crystal	symmetry	system	method	calculated band gap Eg [eV]
H4PbNCl3	R3	-	HSE06 hybrid DFT	3.47
V6WFe	Amm2	+1% biaxial strain in the (001) plane, other dimensions held	HSE06 hybrid DFT	0.00